Computed values

The (100) surface of YCo2Ge2 (I4/mmm) (3.9 Å film) was studied in DFT-PBEsol, where its DOS within ~0.2 eV of EF equals 0.960 states/eV per atom. MoSi4Ti (F222) was studied in DFT (LDA), where its DOS within ~0.2 eV of EF equals 0.359 states/eV per atom. Within DFT-PBE, the (100) surface of Au3In (Pmmn) (4.7 Å film) is found to have a DOS within ~0.2 eV of EF of 0.357 states/eV per atom. A (100)-oriented surface of O4SnW (Cmmm) (t_film = 13.6 Å) was studied in DFT-PBEsol, where its DOS within ~0.2 eV of EF equals 0.262 states/eV per atom. A (111) film of Ni3Pt (approximately 8 Å thick) was studied in DFT-PBE, where its DOS within ~0.2 eV of EF equals 1.701 states/eV per atom, its spin polarization ratio near the Fermi energy equals -74.96 % and its max. atomic spin moment ms equals 0.763 μ_B. Within DFT-PBE, the (100) surface of Ti2AlAs (Imm2) (6.9 Å film) is found to have a DOS within ~0.2 eV of EF of 0.981 states/eV per atom. Within DFT-r2SCAN, rutile VO2 (P42/mnm) is found to have a DOS within ~0.2 eV of EF of 0.432 states/eV per atom, a spin polarization ratio near the Fermi energy of 100 % and a max. atomic spin moment ms of 0.879 μ_B. Within DFT-PBE, NbW2 (Cmmm) is found to have a DOS within ~0.2 eV of EF of 0.454 states/eV per atom.